DFT results

r²SCAN run on Dy6 O12 W1 (P2₁/c) finished: maximum zone-center phonon frequency without the nonanalytic correction = 846 1/cm
r²SCAN run on B4 Co1 Ti1 (Pbam) finished: maximum zone-center phonon frequency without the nonanalytic correction = 1075 1/cm, minimum optical vibrational frequency = 116 1/cm, phonon ω_rms = 567 1/cm
r²SCAN run on Ag9 Ba1 (P3̄1m) finished: maximum zone-center phonon frequency without the nonanalytic correction = 155 1/cm, minimum optical vibrational frequency = 14 1/cm, frequency of Ba vibrating in phase with its periodic images = 57 1/cm
r²SCAN run on Mo1 O3 (P6₃/m) finished: maximum zone-center phonon frequency without the nonanalytic correction = 1046 1/cm, dS/dΩ of the strongest Raman line within 120–400 cm⁻¹ = 242.3 10⁻⁹ per cm and steradian, area of the most intense Raman band in the 120–400 cm⁻¹ range as a percentage of the full-spectrum area = 9 %, total Raman scattering efficiency in the 120–400 cm⁻¹ range (excluding LO modes) = 967.2 10⁻⁹ per cm and steradian; vs measured: Mo1 O3 (α, orthorhombic, Pnma): highest zone-centre phonon 995 cm⁻¹ (powder, Raman-active modes only, Raman scattering)
r²SCAN+rVV10 run on Na2CdBr4 (Pbam) finished: maximum zone-center phonon frequency without the nonanalytic correction = 188 1/cm, Raman shift of the strongest line from 120 to 400 cm⁻¹ = 145 1/cm, dS/dΩ of the strongest Raman line within 120–400 cm⁻¹ = 101.0 10⁻⁹ per cm and steradian, area of the most intense Raman band in the 120–400 cm⁻¹ range as a percentage of the full-spectrum area = 34 %, total Raman scattering efficiency in the 120–400 cm⁻¹ range (excluding LO modes) = 197.4 10⁻⁹ per cm and steradian
PBEsol+U run on BaCo(SO4)2 (P4/ncc) finished: maximum zone-center phonon frequency without the nonanalytic correction = 1243 1/cm, ratio of strongest-line to total infrared intensity (I_max/I_tot) = 28 %, maximum IR mode intensity = 2047 km/mol per formula unit, total integrated infrared absorption intensity per unit volume = 45.64 km/mol per Å³
r²SCAN+rVV10 run on Li3InBi2 (I-42d) finished: maximum zone-center phonon frequency without the nonanalytic correction = 317 1/cm, position of the strongest IR band = 210 1/cm, ratio of strongest-line to total infrared intensity (I_max/I_tot) = 32 %, maximum IR mode intensity = 691 km/mol per formula unit, total integrated infrared absorption intensity per unit volume = 14.12 km/mol per Å³
r²SCAN run on CaMnNH (P21/m) finished: maximum zone-center phonon frequency without the nonanalytic correction = 1201 1/cm